According to DFT-PBE, Au4In3Sn (Pmm2) has an electronic DOS in a window of about ±0.4 eV centered on the Fermi energy of 0.336 states/eV per atom.

According to DFT-PBEsol, WC-type niobium nitride has an electronic DOS in a window of about ±0.4 eV centered on the Fermi energy of 0.132 states/eV per atom.

According to HSE06@PBE, the α-quartz silica(0001) surface (d_slab = 7.3 Å) has a computed band gap Eg of 5.53 eV. Experiment gives bulk SiO2 (α-quartz, P3121) a band gap of 8.9 eV.

According to TPSS, a sheet of Ga2SeS has an ionization potential of 6.06 eV.